Simulation summary

ordered Ta₀.₂₅Nb₀.₇₅Ru (space group P4/mmm, no. 123) by r2SCAN → Ta 5d contribution to N(E_F) in states per eV per Ta atom 0.42, Nb 4d contribution to N(E_F) in states per eV per Nb atom 1.00, Ru 4d contribution to N(E_F) in states per eV per Ru atom 0.71